Simulation summary

At the r2SCAN level, Cu3AsS2Se2 (Fmm2) (+0.8% biaxial strain in the (100) plane) shows a maximum distance from Se to its first-shell neighbors of 2.429 Å and an out-of-plane strain normal to (100) of -0.668 %.
At the r2SCAN level, Ba2Zn7Cd intermetallic (P-4m2) (+1% uniaxial strain along [110]) shows a lattice parameter a of 4.533 Å, a c of 11.07 Å, a density ρ of 6.166 g/cm3, an average nearest-neighbor distance of 2.818 Å, a shortest Ba nearest-neighbour distance of 3.452 Å and a maximum distance from Ba to its first-shell neighbors of 3.937 Å.
At the EAM (force field) level, TaWMo3 intermetallic (Cm) (-3.6% biaxial strain in the (001) plane, other dimensions held) shows a strain energy per atom of 85.50 meV/atom and an average in-plane stress (σxx + σyy)/2 (tensile > 0) of -25.45 GPa.
At the HSE06 level, In2TiFCl4 (P4/mmm) shows a net magnetization of 0.12 μ_B/atom.
According to HSE06+D3, 3R-Lu2CCl2 (at 1 GPa) has a CBM effective mass of 0.51 m0.
At the HSE06 level, Sc4SnPTe2 (P2/m) shows an enthalpy of formation of -1.27 eV per atom.
At the r2SCAN level, La2CrRu3P4 (P-4m2) shows an enthalpy of formation of -0.98 eV per atom.
At the HISS level, Hf2NbIn (Cmcm) shows a computed band gap Eg of 0.00 eV.
At the vdW-DF-cx level, C12H36Cl12O6S6Tc3 (P-1) (at 3 GPa) shows a largest local spin magnetic moment μ_spin of 2.150 μ_B.
At the PBEsol level, the calcium titanium oxide Ca2Ti2O5 (P4/mmm) (on the lattice of Sr2Ti2O5) shows a density of states within about 0.2 eV of the Fermi energy of 0.436 states/eV per atom, a GH of 52.05 GPa, a Hill-averaged Young's modulus of 135.1 GPa, an elastic constant C11 of 228.9 GPa, an elastic constant C12 of 164.1 GPa and an elastic constant C13 of 45.95 GPa.
According to PBEsol, the scandium gallium nitride ScGaN2 (P-3m1) (on the lattice of InGaN2) has a CBM effective mass of 0.28 m0.
At the PBEsol level, ScNbN2 (P3m1) shows an enthalpy of formation of -1.65 eV per atom.
At the RPA@PBEsol level, FeCo2Zn intermetallic (Fm-3m) (remark: doubtful: it includes the strain energy of another functional's geometry) shows an enthalpy of formation of -0.07 eV per atom.
At the SevenNet-l3i5 (machine-learned potential) level, Ti7W6 (R-3m) shows a lowest optical phonon frequency at Γ (imaginary shown as negative) of 47.33 cm^-1.
At the HSE06 level, Ni3AlAg2Cu9 intermetallic (Cm) shows a density of states within about 0.4 eV of the Fermi energy of 0.257 states/eV per atom, a spin polarisation near the Fermi level of -10.69 % and a largest local spin magnetic moment μ_spin of 0.698 μ_B.
At the SevenNet-l3i5 (machine-learned potential) level, Cu2SnS3 (Immm) (remark: without LO-TO splitting) shows a highest optical phonon frequency at Γ of 273 cm^-1.
According to MACE-MPA-0 (machine-learned potential), Sn3GaN (Cmcm) (remark: doubtful: it relaxed to a cell whose proportions differ from the given one's by over 8%) has a volume per atom of 21.4 Å³ per atom.
According to PET-OMat-S (machine-learned potential), Fe3Cu4 intermetallic (R3) has a volume per atom of 11.8 Å³ per atom.
At the r2SCAN level, Sn4SbAs2 (C2) shows a density of states within about 0.4 eV of the Fermi energy of 0.405 states/eV per atom.
According to BEEF-vdW, the titanium zirconium niobium nitride TiZrNbN2 (R3m) has a density of states within about 0.2 eV of the Fermi energy of 0.430 states/eV per atom.
At the PBEsol level, K2NaP (P63/mmc) shows an elastic constant C13 of 9.51 GPa, an elastic constant C33 of 31.82 GPa, an elastic constant C44 of 10.71 GPa, an isotropic Poisson ratio (VRH) of 0.240, an isotropic aggregate VP of 4.350 km s⁻¹ and a polycrystalline transverse sound velocity of 2.543 km s⁻¹.
At the LDA level, Y2S2Se (Immm) (on the lattice of Bi2S2Se) shows a CBM effective mass of 0.44 m0.
At the MACE-MPA-0 (machine-learned potential) level, RhCu2Al4 intermetallic (Cmmm) shows a GH of 72.38 GPa, a Hill-averaged Young's modulus of 184.8 GPa, an isotropic Poisson ratio (VRH) of 0.277, an isotropic aggregate VP of 6.518 km s⁻¹, a polycrystalline transverse sound velocity of 3.620 km s⁻¹ and a θD from the mean sound velocity of 492.1 K.
According to rev-vdW-DF2, Ta4IrCu3 intermetallic (Pmmm) (+0.75% uniaxial strain along [010]) has a density of states within about 0.2 eV of the Fermi energy of 0.752 states/eV per atom.